Simulation summary

| compound | space group | system | functional | work function [eV] |
|---|---|---|---|---|
| Sc3Ir2Cu | Cmmm | (100) surface, 4.6 Å film | HSE | 3.3 |